DFT results

## zincblende Ge<sub>0.5</sub>Si<sub>0.5</sub> (space group F-43m, #216), Ag<sub>Ge</sub> defect
DFT-HSE06 results
nearest-neighbor Ag-Si distance (charge state +1): 2.41 angstrom
off-centre displacement of the Ag atom at charge +1: 0.17 angstrom
nearest-neighbor Ag-Si distance (charge state 0): 2.39 angstrom
off-centre displacement of the Ag atom at charge 0: 0.09 angstrom
nearest-neighbor Ag-Si distance (charge state -1): 2.37 angstrom
off-centre displacement of the Ag atom at charge -1: 0.05 angstrom

## GeSi3 (space group P-4m2), Ag on Si's site, an ordered alloy, on the 2g site with 2 Si + 2 Ge neighbours at a mean 2.38 Å
DFT-r2SCAN results
nearest-neighbor Ag-Si distance (charge state -1): 2.39 angstrom
off-centre displacement of the Ag atom at charge -1: 0.11 angstrom